DFT results

monoclinic Ga2SeS2 in Cc, for T = 300 K | r²SCAN | phonon thermal conductivity: 6.6 W m⁻¹ K⁻¹ | lattice contribution to thermal conductivity in the isotopically pure limit: 6.7 W m⁻¹ K⁻¹ | lattice thermal conductivity at a crystallite size of 100 nm: 3.3 W m⁻¹ K⁻¹ | phonon thermal diffusivity: 4.1 mm²/s | volumetric specific heat at constant volume: 1.61 MJ/(m³ K) | anharmonic phonon linewidth as a percentage of phonon frequency (weighted by heat capacity): 1.1